compound  symmetry  case  theory  remark  result  measured
CuP$_2$Sb  I$\bar{4}$2d  -  r2SCAN+rVV10  -  density 4.89 g/cc; signed distance to the hull of all other phases (positive above) 173 meV atom⁻¹; atomisation energy per atom 3.46 eV atom⁻¹; DOS at the Fermi level 0.02 per eV per atom  -
K$_2$O$_3$Pb$_2$  I2$_1$3  (100) face  r²SCAN  -  γ$_{surf}$ 0.47 J/m²  -
PtRu$_3$  R$\bar{3}$m  -  r²SCAN  -  volume 14.0 Å³ per atom  -
CoF$_6$MnPb  P312  (2$\bar{1}$$\bar{1}$2) face  r²SCAN  -  γ$_{surf}$ 0.42 J/m²  -
boron monoselenide (BSe)  P$\bar{3}$m1  H interstitial defect (H$_{\mathrm{i}}$)  the study of a defect (r2SCAN+rVV10, against HSE06's band edges)  -  mid-gap defect formation energy in the most favourable chemical-potential limit 2.75 eV  -
AuCu$_4$Er  F$\bar{4}$3m  -  r²SCAN  -  density 11.87 g/cc; DOS at the Fermi level 0.535 per eV per atom  -
BeMgSe$_2$  I$\bar{4}$2d  -  r²SCAN  -  density 3.72 g/cc; signed distance to the hull of all other phases (positive above) 44 meV atom⁻¹; atomisation energy per atom 3.80 eV atom⁻¹  -
As$_2$MoTe$_2$  P3  -  optB86b-vdW  -  volume 27.0 Å³ per atom  -
Cr$_4$La$_7$O$_{24}$Ru$_4$Sr  Pm  -  r²SCAN  the magnetic order is undecided  magnetization M 0.12 μ_B/atom  -
Mo2Re3O2N8H5  Cm  scheme: MBD-FI, parts: layers  HSE06+MBD-FI (on r2SCAN+rVV10's structures)  -  exfoliation energy E$_{exf}$ from HSE06 with the MBD-FI dispersion correction 113.1 meV Å⁻²  -
Ru2B  P63/mmc  (10-10) surface  r²SCAN  -  electron work function 4.81 eV  -
O$_{12}$P$_2$SiSn$_3$  P2$_1$2$_1$2$_1$  -  r²SCAN  -  magnetization M 0.00 μ_B/atom  -
LuMg$_2$  Cmcm  compare: structure  PBEsol against the same structure  -  E − E$_{ref}$ (PBEsol, ref: lower-energy structure in the trial report) 3 meV atom⁻¹  -
Br$_6$HfIn$_2$  Fm$\bar{3}$m  (111) face  r²SCAN  -  ionisation energy 6.82 eV  -
O$_8$Pb$_2$Ti$_3$  Pbam  -  r²SCAN  -  enthalpy of formation -2.67 eV atom⁻¹  -
BCoRe  Pnma  -  r²SCAN  -  density 14.48 g/cc; signed distance to the hull of all other phases (positive above) 27 meV atom⁻¹; atomisation energy per atom 6.37 eV atom⁻¹; DOS at the Fermi level 0.62 per eV per atom  -
CsCuAl2Hf4N8  P-3m1  -  r²SCAN  -  modulus of elasticity in shear 88 GPa; Young's modulus 224 GPa  -
Cs$_2$Ge$_3$Pt$_4$Si  Cmcm  (010) face  RPBE  -  electron work function 1.38 eV  -
Cs2GaTaSe3S2  C2  -  r2SCAN+rVV10  -  density 4.88 g/cc; signed distance to the hull of all other phases (positive above) 20 meV atom⁻¹; atomisation energy per atom 4.25 eV atom⁻¹  -
InLiMgO$_4$Zn  I$\bar{4}$m2  -  r²SCAN  -  magnetization M 0.00 μ_B/atom  -
AlGaNi$_2$  P4/mmm  -  r²SCAN  -  modulus of elasticity in shear 68 GPa; Young's modulus 182 GPa  -
Li$_9$N$_{20}$W$_{11}$  C2/m  -  r²SCAN  -  modulus of elasticity in shear 135 GPa; Young's modulus 333 GPa  -
Gd$_2$Li$_6$N$_6$U  P$\bar{3}$1m  -  HSE06  -  calculated minimum direct band gap 2.56 eV  -
B$_2$NbTa  Amm2  (100) face  r²SCAN  -  γ$_{surf}$ 3.48 J/m²  -
F$_6$NiSn$_2$  Pa$\bar{3}$  -  r2SCAN+U  -  bulk modulus 13 GPa  -
Ag$_2$Ni$_3$Pt$_2$  R$\bar{3}$m  -  r2SCAN+rVV10  -  modulus of elasticity in shear 68 GPa; Young's modulus 183 GPa  -
Fe$_6$Ga  R$\bar{3}$m  (10$\bar{1}$4) face  r²SCAN  -  electron work function 4.11 eV  -
B$_4$CsS$_{18}$Sc$_{12}$Zr$_8$  Pmm2  -  r2SCAN+rVV10  -  enthalpy of formation -1.86 eV atom⁻¹  -
Ba$_2$KPt$_8$  Cm  no spin  r²SCAN  -  enthalpy of formation -0.56 eV atom⁻¹  -
CaAl2Te4  I422  -  HSE06 with spin-orbit coupling where it matters, at 300 K  -  m*$_{DOS}$,h (HSE06) 1.00 mₑ  -
WSi2O7  P4212  -  r²SCAN  -  magnetization M 0.00 μ_B/atom  -
monoclinic lithium metatitanate  -  -  r²SCAN  -  density 3.46 g/cc; signed distance to the hull of all other phases (positive above) -56 meV atom⁻¹; atomisation energy per atom 5.60 eV atom⁻¹  density 3.412 g/cm³ (β, ceramic, biphasic sample, nominal 50 mol% Li2TiO3 in Li4SiO4, XRD Rietveld refinement)